CaO₁₂P₃SnTi (R3c)
functional: r²SCAN+U
Ti quadrupolar coupling magnitude: 56.3 MHz
Ti NQR frequency ν_NQR (highest line): 12.1 MHz
main component Vzz of the EFG tensor at Sn: 0.132 ×10²¹ V/m²
EFG asymmetry parameter η at the Sn site: 0.00
main component Vzz of the EFG tensor at P: -1.78 ×10²¹ V/m²
EFG asymmetry parameter η at the P site: 0.78